Crystal	Symmetry	Case	Functional	Result
wadsleyite (Mg2SiO4)	Imma	Cr substituting for Si, 1 in 4	EV93	total spin magnetic moment of the cell 1.998 μB; largest local magnetic moment (spin contribution) 1.798 μB
Ti-W compound Ti2W5	R-3m	-	PBEsol	compression modulus 254 GPa
hafnium zirconium nitride HfZr2N	Immm	(010)-oriented surface, 10.9 Å thick film	HSE06	theoretical band-gap energy 0.00 eV
HfK2O6Po	Fm-3m	Nb substituting for Hf (Nb_Hf), site fraction 1/4	PBEsol	substitution energy E_sub 0.88 eV